Simulation summary

Crystal & Symmetry & Case & Functional & Remark & Highest zone-center phonon frequency [cm-1] \\
\hline
CoAu$_3$ & #123 & - & DFT (r2SCAN) & not the ground state; without LO-TO splitting & 208 \\
MgZrPd$_2$ & #225 & - & SevenNet-0 (machine-learned potential) & without LO-TO splitting & 242 \\
TaNb3Mo4 & Pmmm & +1.6% uniaxial strain along [010], other dimensions held & PET-OMat-S (machine-learned potential) & without LO-TO splitting & 241 \\
In$_3$Bi$_2$ & #164 & - & DFT (r2SCAN) & without LO-TO splitting & 105 \\